Calculated properties

Compound  Space group  Case  Method  Remark  Result
rhombohedral Mg3 N1 Zn1  R3̄m, #166  neutral carbon interstitial (Cᵢ), 40-atom supercell  LDA  -  density of states within about 0.4 eV of the Fermi energy 0.312 states/eV per atom
trigonal Mg1 Te3 Zn2  P3m1, #156  neutral tellurium vacancy (V_Te) (next to 1 Mg and 3 Zn), 24-atom supercell, elemental reference states  MACE-MPA-0+D3(BJ) (machine-learned potential)  -  defect formation energy 3.42 eV
rhombohedral O3 Tl1 V1  R3̄, #148  -  PBEsol+U  -  mean atomic volume 22.5 Å³/atom
rhombohedral In2 N8 Sc5 Y1  R3m, #160  neutral copper interstitial (Cuᵢ), 48-atom supercell, elemental reference states  r2SCAN+D3(BJ)-ATM  doubtful: it includes the strain energy of another functional's geometry  defect formation energy 4.74 eV